Simulation summary

| Compound | Symmetry | System | Method | Remark | Result |
|---|---|---|---|---|---|
| TaMoS₃Se | Cm | substitutional F on the S site (site 1 of 3), 1 out of 18 | HSE06+D3(BJ) | doubtful: it includes the strain energy of another functional's geometry | substitution energy -1.55 eV |
| Ag₂PbBr₄ | C2/m | (110) surface, film thickness 8.5 Å | r2SCAN | - | ionization potential 6.41 eV |
| RhCo | I4₁/amd | (100) surface, film thickness 7.2 Å | PBEsol | - | specific surface energy 2.78 J/m^2 |
| fergusonite LaNbO₄ | C2/c | substitutional Se on the Nb site, 1 out of 4 | PET-OMat-S (machine-learned potential) | doubtful | substitution energy 7.70 eV |